Simulation summary

crystal, symmetry, case, theory, remark, result
Nb₃S₄, P-3m1, -, vdW-DF, -, N(E) within ~0.2 eV of EF 0.340 states/eV per atom
ordered Zr₀.₆Ti₀.₄S₂, C2/m, -, r2SCAN+D3(BJ), -, harmonic mean of the directional hole effective masses 0.739 m_0; G_VRH 26.76 GPa; Young's modulus E in the Hill approximation 65.46 GPa; Poisson's ratio (Voigt–Reuss–Hill average) 0.223
K2NiF4-type dicalcium silicate, I4/mmm, "substitutional Pd impurity at the Ca site, 25% Pd substitution", PBEsol, -, calculated ε(lowest unoccupied) − ε(highest occupied) 1.380 eV
Ge₆Sn, P-1, "neutral Ge-site vacancy (site 4 of 6), Ge-rich limit, 28-atom supercell", PET-OMAD-S (machine-learned potential), doubtful: a label or description may not fit the structure that was computed, ΔEf 1.28 eV
MoSTe, P3m1, "neutral Mo-on-Te antisite (site 1 of 3), 36-atom cell", BEEF-vdW, "doubtful: the moment doesn't fit the electron count, so bands are partly filled on this k-mesh", total spin moment per cell 1.202 μB; largest single-site spin moment (m_max) 0.655 μB
SbTi₃, Pm-3m, "(111) surface plane, film 9.5 angstroms in thickness", r2SCAN, -, surface formation energy 1.41 J/m2
AgFPbSe, P4/nmm, "(101) surface plane, film 11.2 angstroms in thickness", HISS, -, ionisation energy 5.81 eV
GaMg₄Pt₂Si, P-6m2, "neutral Pt-site vacancy (next to 3 Ga), cell size N_atoms = 32", PBEsol, -, N(E) within ~0.4 eV of EF 0.226 states/eV per atom